DFT-r2SCAN predicts that Be hopping between interstitial positions in TiB2 [P6/mmm, #191] (remark: not checked against measurements; may not be converged with the cell's size) has a solution energy at the highest saddle (against bulk Be) of 6.72 eV.